DFT results

bare Ru(0001) slab, reaction Ru(tmm)(CO)3 → Ru(tmm)(CO)2* + CO* (Ru(tmm)(CO)3 = tricarbonyl(trimethylenemethane)ruthenium) at a full inhibitor layer of isopropanol (bound by iPrOH → C3H7O* + ½ H2; 3.8 per nm²), A = 1.57 nm², P = 10 Pa; transition-state theory on r2SCAN+rVV10 (remark: not checked against measurements; from a constrained structure, not a true saddle; the inhibitors move aside, over an unknown barrier; the rate leaves out the wait in a deeper state, so may be far too fast; the top may be a constrained point on the way into the layer; with estimated vibrations); log10 of the frequency factor for reaction of the adsorbed molecule in s⁻¹ at 250 °C: 12.8; log10 of the rate constant from the adsorbed state in s⁻¹ at 250 °C: 3.8
OH-terminated amorphous SiO2 (4.1 OH nm⁻²), reaction [C6H4N3]* + HfCl4 → Cl* + [C6H4N3]HfCl3 at a full inhibitor layer of benzotriazole (bound by benzotriazole + OH* → C6H4N3* + H2O; 2.1 per nm²), A = 1.45 nm², P = 10 Pa; transition-state theory on r2SCAN+rVV10 (remark: not checked against measurements; an unconfirmed saddle; one patch of a glass that a learned potential made; the slab has a lower form; with estimated vibrations); log10 of the frequency factor for reaction of the adsorbed molecule in s⁻¹ at 250 °C: 13.1; log10 of the rate constant from the adsorbed state in s⁻¹ at 250 °C: -2.3
hydroxylated monoclinic ZrO2(-111) with 4.5 bridging OH nm⁻², reaction [C5H7O2]* + Hf(NMe2)4 → NMe2* + [C5H7O2]Hf(NMe2)3* (Hf(NMe2)4 = tetrakis(dimethylamido)hafnium) at a full inhibitor layer of acetylacetone (enol) (bound by Hacac + OH* → C5H7O2* + H2O; 3.0 per nm²), A = 1.33 nm², P = 10 Pa; transition-state theory on r2SCAN+rVV10 (remark: not checked against measurements; from a constrained structure, not a true saddle; with estimated vibrations); log10 of the frequency factor for reaction of the adsorbed molecule in s⁻¹ at 250 °C: 7.1; log10 of the rate constant from the adsorbed state in s⁻¹ at 250 °C: -30.1
amorphous Al2O3 with 7.2 OH per nm², reaction O-H* + MoCp2H2 → O-MoH2(C5H5)* + CpH (MoCp2H2 = bis(cyclopentadienyl)dihydridomolybdenum) at a full inhibitor layer of aniline (bound by aniline + OH* → C6H6N* + H2O; 4.5 per nm²), less one molecule per cell,, 1.11 nm² cell, gas at 10 Pa; transition-state theory on r2SCAN+rVV10 (remark: not checked against measurements; from a constrained structure, not a true saddle; one patch of a glass that a learned potential made; the slab has a lower form; with estimated vibrations); log10 of the frequency factor for reaction of the adsorbed molecule in s⁻¹ at 250 °C: 12.3; log10 of the rate constant from the adsorbed state in s⁻¹ at 250 °C: -46.3